DFT results

A free-standing (111) slab, 4.01 nm thick, of cubic scandium trialuminide (space group Pm-3m) (17 monolayers) was studied in PBEsol on rescaled r2SCAN geometries (remark: this method missed its lab check on elements' work functions), where its workfunction ϕ equals 4.36 eV.
Within HSE06 hybrid DFT, Si adsorbed on free-standing single-layer 2H-MoS<sub>2</sub> (remark: not checked against measurements) is found to have a formation energy when neutral (from diamond-structure Si) of 3.41 eV.
Within r2SCAN ΔSCF on r2SCAN+rVV10 geometries, a surface O atom (bonded to Si, and to Hf of the adsorbate; 0.2 Å below the adsorbate-free surface's top heavy atom) beside the adsorbed product of the step O-Hf(C5H5)(NMe2)2* + O3 → O-Hf(C5H5)(NMe2)(NMeCH2-OOOH)* (earlier: HfCp(NMe2)3 binds at O-H and loses NMe2 as HNMe2) on (101) surface of α-cristobalite SiO<sub>2</sub> with a single-silanol density of 4.9 nm⁻² (adsorbed at an areal density of 0.61/nm²) (remark: its lab check passed, but had no case like this; the product may have lower forms) is found to have an O 1s binding energy (referenced to the vacuum level of the adsorbate-free surface, calibrated to one measured line) of 536.68 eV, an O 1s binding energy shift relative to the substrate peak of -1.30 eV, an O 1s initial-state shift vs. the substrate line of -0.54 eV and a final-state contribution to the O 1s core-level shift relative to the substrate peak of -0.76 eV.
Within ωB97M-V/C-PCM//B3LYP-D4, the oxidative reaction of CH3C(O)OOH with the Si–Si linkage of the silicon model cluster SiH<sub>2</sub>F–SiH<sub>3</sub> in aqueous medium (microsolvated by 3 additional H2O, c(etchant) = 1 mol/L, oxidation in multiple steps) (remark: this method missed its lab check) is found to have a largest free energy barrier at 25 °C measured from the reactants or any preceding minimum of 87.0 kJ/mol and a log10 of the per-bond transition state theory rate in s⁻¹ at 25 °C in 1 M etchant of -2.5.
Within ωB97X-D3(BJ), the reaction Rh(CH<sub>2</sub>CHCH<sub>2</sub>)(CO)<sub>2</sub>(g) + Si<sub>2</sub>H<sub>6</sub>(g) → Rh(SiH<sub>3</sub>)(CO)<sub>2</sub>(g) + SiH<sub>3</sub>CH<sub>2</sub>CHCH<sub>2</sub>(g) is found to have an entropy change of the reaction at 298 K and 1 bar of 40.6 J/(mol K) and a ΔZPE_rxn of -0.1 kJ/mol.
Within HSE06 (relaxed in HSE06), one N atom replacing one O atom in amorphous In-Ga oxide (In:Ga atomic ratio 2:1) (average over sites, Fermi energy at the conduction band bottom, with respect to ½N<sub>2</sub> and ½O<sub>2</sub>) (remark: a learned potential made the glass; not checked against measurements, and a related check on crystals missed) is found to have an E<sub>form</sub>, charge state +1 of 5.24 eV, an E<sub>form</sub>, charge state 0 of 4.69 eV and an E<sub>form</sub>, charge state -1 of 4.07 eV.
tetragonal intermetallic Al<sub>4</sub>Ca (space group I4/mmm) (Al-rich by 0.2 at.%) was studied in RPBE + transition-state theory with r2SCAN vibrations (remark: the same calculation in r2SCAN missed its lab check on diffusion in compounds; a lower path may exist), where its activation energy for net-transport (non-tracer) diffusion of Ca along the c axis at 300 °C equals 4.90 eV, its log10 of the mass-transport (non-tracer) diffusion coefficient of Ca along the c axis in cm²/s at 100 °C equals -60.3, its log10 of the mass-transport (non-tracer) diffusion coefficient of Ca along the c axis in cm²/s at 300 °C equals -37.2 and its log10 of the mass-transport (non-tracer) diffusion coefficient of Ca along the c axis in cm²/s at 400 °C equals -30.8.
The (H<sub>i</sub>–V<sub>Ga</sub>) defect complex in monoclinic IGZO (space group P2/m) (Ga and Zn ordered in rows, charge -1, spin 1/2, about C1 symmetry, nucleus: Zn with 4 O at 1.91 to 2.00 Å, 2.3 Å from the atom with the most spin) was studied in PBEsol on HSE06 geometries (remark: this charge is never the stable one; the isotropic part lacks core polarization), where its a<sub>iso</sub>(⁶⁷Zn) equals -21.1 MHz and its ⁶⁷Zn anisotropic hyperfine constant b (A∥ = a + 2b) equals 6.24 MHz.
Within r2SCAN meta-GGA, Si at the (20-21)[1-210] symmetric tilt grain boundary of hcp Ru (solute swapped for a Ru atom 1.2 Å from the plane of the boundary, one per 0.72 nm² of boundary area) (remark: this method missed its lab check) is found to have an E<sub>seg</sub> relative to a substitutional site in bulk Ru (negative if bound) of -0.66 eV.
amorphous solid Mo<sub>35</sub>Al<sub>65</sub> (quenched from the melt) was studied in r2SCAN on PBEsol geometries (remark: a learned potential made the glass), where its approx. PDOS_Mo(E<sub>F</sub>)/ΣPDOS(E<sub>F</sub>) equals 90 % and its approx. PDOS_Al(E<sub>F</sub>)/ΣPDOS(E<sub>F</sub>) equals 10 %.
The reaction Si-O + HF → Si-F + H-O of one molecule with one Si-O bond in amorphous Zn2SiO4 (lowest found in a search over such bonds) was studied in PBE0-D3(BJ) on r2SCAN+rVV10 geometries (remark: barely checked against measurements; a learned potential made the glass; probably about 0.2 eV too low, to judge by coupled cluster on molecules; the search is unsure in glasses with a metal; the molecule may have easier ways to react; a higher saddle may lie on the way), where its barrier height ΔE‡ relative to the infinitely separated molecule and glass equals -0.45 eV.
Within r2SCAN ΔSCF on r2SCAN+rVV10 geometries, a Cl atom (bonded to Hf; one of 4 alike) of intact adsorbed HfCl4 on (10-10)-oriented AlN whose outermost Al atoms each carry one OH and whose outermost N atoms each carry one H (adsorbed at an areal density of 1.08/nm²) (remark: not checked against measurements; the surface is metastable, as it has a lower form) is found to have a Cl 2p3/2 core-level shift with respect to Hf-bound Cl in gaseous HfCl<sub>4</sub> of -2.95 eV, a Cl 2p3/2 BE shift, initial-state part (reference: Cl bonded to Hf in gas-phase HfCl<sub>4</sub>) of -2.00 eV and a final-state contribution to the Cl 2p3/2 core-level shift relative to Cl bonded to Hf in gas-phase HfCl<sub>4</sub> of -0.95 eV.
Within ωB97M-V//ωB97X-D3(BJ), the gas-phase dissociation Mg(OMe)2 → Mg(OMe) + OCH3 (remark: not checked against measurements) is found to have a BDE(0 K) of 4.06 eV.
Within scalar-relativistic Hartree-Fock, a pair of neutral Al and Re atoms in vacuum (lowest-energy electronic solution found, vs. two non-interacting atoms) (remark: not checked against measurements) is found to have a V(r = 0.25 Å) of 9175.1 eV, a V(r = 0.3 Å) of 5834.2 eV, a V(r = 0.35 Å) of 3906.5 eV, a V(r = 0.4 Å) of 2722.1 eV, a V(r = 0.45 Å) of 1945.2 eV and a V(r = 0.5 Å) of 1408.2 eV.
Within ωB97X-D3(BJ), gaseous TeOCl2⁻ (doublet, anion of: dichlorooxotellurium) is found to have a Hirshfeld charge on Te of 0.35 e, a Hirshfeld charge on O of -0.43 e, a net charge on each Cl atom from Hirshfeld population analysis of -0.46 e, an integrated spin density on the Te atom (Hirshfeld partitioning) of 0.59, an integrated spin density on the O atom (Hirshfeld partitioning) of 0.35 and an integrated spin density on each Cl atom (Hirshfeld partitioning) of 0.03.
Within transition-state theory on optB88-vdW//r2SCAN+rVV10, MoCl5 adsorbed on a full inhibitor layer of aniline (bound by aniline → C6H6N* + ½ H2; 2.0 per nm²), less one molecule per cell, on clean (110) surface of tungsten (10 Pa gas pressure, 1.48 nm² cell) (remark: not checked against measurements; with estimated vibrations) is found to have a log₁₀ of the equilibrium fractional surface coverage of the undissociated molecule at 400 °C, reactions excluded of 0.0.
Within HSE06 hybrid DFT, Si on Hf's site in HfO2 (space group Pca21) (remark: this charge state isn't settled) is found to have a d<sub>NN</sub>(Si–O) at q = +4 of 1.69 Å, an off-center displacement of Si (charge state +4) of 0.71 Å, a d<sub>NN</sub>(Si–O) at q = +2 of 1.72 Å, an off-center displacement of Si (charge state +2) of 0.38 Å, a d<sub>NN</sub>(Si–O) at q = 0 of 1.75 Å and an off-center displacement of Si (charge state 0) of 0.27 Å.
Within LC-ωPBE-D3(BJ)/SMD//B3LYP-D4 with no outer waters, the aqueous conversion of [Cu(C6H4NO2)(H2O)] (distorted T-shaped, singlet, ligand bound by 1 carboxyl O and 1 ring N) to [Cu(C6H4NO2)(H2O)3] (tetrahedral, singlet, ligand bound by 1 ring N) (balanced by liquid water; ligand, in any protonation state: picolinate) (remark: not checked against measurements; a structure keeps a stray imaginary mode) is found to have a Gibbs energy change under standard-state conditions at 25 °C of 38.6 kJ/mol.
Al on Si's site next to C on Si's site in diamond cubic Si (space group Fd-3m) (charge -1, C3v symmetry, atom: the defect's C, with 3 Si and 1 Al as neighbours) was studied in r2SCAN meta-GGA, where its maximum eigenvalue of the atom's 3×3 on-site Hessian block (all other atoms frozen) equals 15.1 eV/Å², its middle eigenvalue of the on-site force-constant matrix with all other atoms held fixed equals 14.8 eV/Å² and its lowest eigenvalue of the single-atom Hessian (all other atoms frozen) equals 13.0 eV/Å².
Within a mean-field microkinetic model on RPBE//rev-vdW-DF2 (worse than guessing on published processes), thermal ALD of WSi2 on Si-terminated tetragonal WSi2(112) using WBr5 and then SiH4 (doses: 10 Pa for 2 s then 100 Pa for 10 s, with 5 s purges) (remark: this model missed its lab check; growth from the precursor alone may be false; some by-products' volatility is assumed; saturation is unsure, as dense layers rebuild the surface; no growth of WSi2; that may be false, as this functional puts deposition too far uphill) is found to have a net number of Si atoms deposited per unit area per cycle at 200 °C of -0.049 atoms/nm², a net number of W atoms deposited per unit area per cycle at 200 °C of -0.024 atoms/nm², a net number of Si atoms deposited per unit area per cycle at 300 °C of 0.00 atoms/nm² and a net number of W atoms deposited per unit area per cycle at 300 °C of 0.017 atoms/nm².
Within HISS, an O vacancy near the interface of amorphous Al2O3 on amorphous In3GaZn2O8 (5.2 Å into the amorphous In3GaZn2O8 from interface 2, at a site bonded to 2 In + 2 Zn) (remark: one site in one model; a metastable level in HSE06; the glass itself may hold the carrier; the same calculation in HSE06 missed its lab check) is found to have a (+1/0) charge transition level above the VBM of amorphous In<sub>3</sub>GaZn<sub>2</sub>O<sub>8</sub> of 2.41 eV.
A Ta atom (in C8H24N4Ta; bonded to 4 N, and to 2 Si of the surface) of reacted Ta(NMe2)5 (split into C8H24N4Ta (on Si and Ti) and C2H6N (on Ti)) on pristine C54 TiSi<sub>2</sub>(001) (adsorbed at an areal density of 0.64/nm²) was studied in RPBE ΔSCF on r2SCAN+rVV10 geometries (remark: its lab check passed, but had no case like this; the thin slab distorts; the surface is metastable, as it has a lower form; its calibration, in a metal, may not carry over; other products may be lower; less sure for a transition metal in a compound), where its Ta 4f7/2 BE (vs. E<sub>F</sub>, one-point calibration to experiment) equals 23.45 eV.
Within optB88-vdW on rev-vdW-DF2 geometries, an ordered monolayer of the phosphonic acid C11H25O3P (R-PO(OH)2 → RPO3H* + ½ H2, R = undecyl) on pristine (100) facet of Cu (coverage 5.26 molecules nm⁻², 2 per surface cell) (remark: this kind of calculation missed its lab check; such changes were mostly too negative; noisy by about 0.05 eV; a proton has passed between the heads, so the equation gives their average form) is found to have a change in work function after coating (Δφ) of -0.76 eV.
the gas-phase dissociative ionization e⁻ + ZnMeCl → ZnMe⁺ + Cl + 2 e⁻ was studied in B2GP-PLYP-D3(BJ)//ωB97X-D3(BJ) (remark: not checked against measurements), where its thermochemical threshold at 0 K equals 11.85 eV.
Within r2SCAN meta-GGA, wurtzite AlN with Mg on 25% of the cation sites and Zr on 25% of the cation sites, with the dopants filling adjacent basal planes in turn (stress-free, Al24Mg12Zr12N48 cell, single domain) (remark: not checked against measurements) is found to have a piezoelectric coefficient e<sub>33</sub> of 1.47 C/m², a piezoelectric coefficient e<sub>31</sub> of -0.49 C/m², a piezoelectric coefficient e<sub>15</sub> of -0.44 C/m² and an e<sub>31</sub>,eff of a substrate-clamped thin film of -1.21 C/m².
the aqueous conversion of [Ce(C3H3O4)(OH)(H2O)6]²⁺ (square antiprismatic, singlet, ligand bound by 1 carboxyl O, protonated at carboxyl O) to [Ce(C3H3O4)(OH)(H2O)5]²⁺ (pentagonal bipyramidal, singlet, ligand bound by 1 carboxyl O, protonated at carboxyl O) (balanced by liquid water; ligand, in any protonation state: malonate) was studied in PBE0-D3(BJ)/SMD//B3LYP-D4 with no outer waters (remark: not checked against measurements), where its Gibbs energy change under standard-state conditions at 25 °C equals 8.0 kJ/mol.
Within HISS, a Ga dangling bond (backed by three N) with added F near the interface of Al2O3 on Al0.25Ga0.75N(0001) (Ga-face Al<sub>0.25</sub>Ga<sub>0.75</sub>N(0001)/Al<sub>2</sub>O<sub>3</sub>, interface no. 1, 0.8 Å on the Al<sub>0.25</sub>Ga<sub>0.75</sub>N side) (remark: one site in one model; shallow levels aren't counted; a lower structure may be missing; the passivant also bonds to other atoms) is found to have a q (E<sub>VBM</sub> ≤ E<sub>F</sub> ≤ E<sub>CBM</sub>, Al<sub>0.25</sub>Ga<sub>0.75</sub>N) of 0.00 e.
the elementary step BH<sub>2</sub>N(C(CH<sub>3</sub>)(NCH<sub>3</sub>))(CH<sub>3</sub>)* → BH<sub>2</sub>* + Me-amd* on the (111) surface of iridium (Me-amd: N,N'-dimethylacetamidinate) was studied in RPBE//rev-vdW-DF2 (remark: only an estimate, as no saddle converged; further bonds break past the saddle), where its transition-state energy relative to the gas-phase reactant equals -0.27 eV.
gaseous IrO2(OH) (name: hydroxodioxoiridium) was studied in B2GP-PLYP-D3(BJ)//ωB97X-D3(BJ) (remark: not checked against measurements; the double hybrid and the other functionals disagree; spin-contaminated), where its IE_v equals 11.85 eV and its adiabatic ionization potential equals 10.95 eV.
A free-standing 0.94 nm thick (110) film of Nb (space group Im-3m) (4 atomic layers, 300 K, current along [1-1-1]) was studied in PBEsol + non-self-consistent spin-orbit coupling on rescaled r2SCAN geometries (remark: not checked against measurements), where its ballistic electrical conductance per unit width with a rigid -0.2 eV shift of the Fermi level equals 18.9 G₀/nm, its ballistic electrical conductance per unit width with a rigid -0.1 eV shift of the Fermi level equals 17.9 G₀/nm, its ballistic electrical conductance per unit width with a rigid +0.1 eV shift of the Fermi level equals 15.2 G₀/nm and its ballistic electrical conductance per unit width with a rigid +0.2 eV shift of the Fermi level equals 14.9 G₀/nm.
Within HSE06 on r2SCAN+rVV10 geometries, a free-standing (01-11) film of 3 cation layers cut from hexagonal (P-3m1) La2O3 (indexed on a 3.9 × 3.9 × 6.1 Å cell, bare) (remark: not checked against measurements) is found to have a surface energy per unit area (mean of both faces) of 0.69 J/m², an energy relative to the bulk hexagonal (P-3m1) phase of 393.7 meV per cation and a magnitude of the vacuum-level step across the film of 0.00 eV.
Within a collision-limit estimate on PBE0-D3(BJ), the gas-phase reaction B(NMe2)2(OiPr) → B(NMe2)(OiPr) + NMe2 (remark: not checked against measurements) is found to have an upper limit of log10 k∞ (k∞ in s⁻¹) at 200 °C of -26.7, an upper limit of log10 k∞ (k∞ in s⁻¹) at 300 °C of -18.4 and an upper limit of log10 k∞ (k∞ in s⁻¹) at 400 °C of -12.6.